{"compound": "Sn2SSe", "system": "freestanding sheet, in-plane uniaxial ε = +3.2%, ⊥ shortest lattice translation", "method": "LAK", "electron affinity [eV]": 3.12}
{"compound": "Sb2O2ClBr", "system": "freestanding sheet", "method": "HSE", "electron affinity [eV]": 4.60}
{"compound": "zirconium bromide ZrBr2", "system": "freestanding sheet", "method": "GGA-PBEsol", "electron affinity [eV]": 3.71}
{"compound": "Bi3SbSe6", "system": "freestanding sheet", "method": "GGA-PBE", "remark": "doubtful", "electron affinity [eV]": 5.33}
{"compound": "zirconium tin sulfide ZrSnS4", "system": "freestanding sheet, in-plane strain: +1%, biaxial", "method": "WC", "electron affinity [eV]": 6.32}
{"compound": "InGaSe2", "system": "sheet", "method": "HSEsol", "remark": "doubtful", "electron affinity [eV]": 4.28}
{"compound": "GeBiSbTe4", "system": "freestanding sheet, in-plane strain: -0.5%, biaxial", "method": "GGA-PBEsol", "remark": "doubtful", "electron affinity [eV]": 4.70}
{"compound": "lead bromide PbBr2", "system": "freestanding sheet, in-plane strain: +4.8%, biaxial", "method": "MS2", "electron affinity [eV]": 4.31}
{"compound": "indium selenide InSe", "system": "freestanding sheet", "method": "WC", "electron affinity [eV]": 4.30}
{"compound": "cadmium iodide CdI2", "system": "freestanding sheet", "method": "HSE06@PBE", "electron affinity [eV]": 3.58}
{"compound": "Zn2NCl", "system": "freestanding sheet", "method": "PW91", "remark": "doubtful", "electron affinity [eV]": 3.54}
{"compound": "ZrSSe", "system": "freestanding sheet", "method": "WC", "electron affinity [eV]": 5.19}
{"compound": "scandium chloride ScCl3", "system": "freestanding sheet, constrained to the FeCl3 lattice", "method": "DFT-LDA", "electron affinity [eV]": 4.67}
{"compound": "InTe", "system": "sheet", "method": "GGA-PBEsol", "electron affinity [eV]": 3.87}
{"compound": "magnesium cadmium chloride MgCdCl4", "system": "freestanding sheet, constrained to the MgZnCl4 lattice", "method": "GGA-PBEsol", "electron affinity [eV]": 3.36}
{"compound": "lead tin oxide PbSnO2", "system": "freestanding sheet, uniaxial strain of +1.5% parallel to the shortest primitive vector", "method": "GGA-PBEsol", "remark": "doubtful", "electron affinity [eV]": 3.15}